DFT results

We ran r²SCAN+D3(BJ) on Na2H6PtO6 (space group P-3) and found that its maximum phonon frequency at Γ (simulation cell) is 3554 cm⁻¹.